Simulation summary

formula, case, theory, result
gaseous GeCl4(NMe3), name: tetrachloro(trimethylamine)germanium, ωB97M-V//ωB97X-D3(BJ), chlorine 3p content of the orbital containing the added electron in the fragmented negative ion 49 %; germanium 4s content of the orbital containing the added electron in the fragmented negative ion 32 %; germanium 4p content of the orbital containing the added electron in the fragmented negative ion 8 %; nitrogen 2p content of the orbital containing the added electron in the fragmented negative ion 4 %; spatial extent (rms radius) of the excess-electron orbital in the fragmented anion 2.4 Å
gaseous HCOCl, name: formyl chloride, ωB97M-V//ωB97X-D3(BJ), chlorine 3p content of the orbital containing the added electron in the fragmented negative ion 44 %; carbon 2p content of the orbital containing the added electron in the fragmented negative ion 30 %; oxygen 2p content of the orbital containing the added electron in the fragmented negative ion 17 %; proportion of the fragmented anion's extra-electron orbital not accounted for by shells occupied in the isolated atoms 4 %; spatial extent (rms radius) of the excess-electron orbital in the fragmented anion 2.2 Å